| Formula | Space group | Functional | Net moment [μB/atom] |
|---|---|---|---|
| CoNiBe2 | Fm-3m | LDA | 0.00 |
| V5S4 | I4/m | GGA-PBE | 0.00 |
| Cs3KZnSe3 | P31c | r²SCAN+rVV10 | 0.00 |
| hexagonal KI | P6₃/mmc | r²SCAN | 0.00 |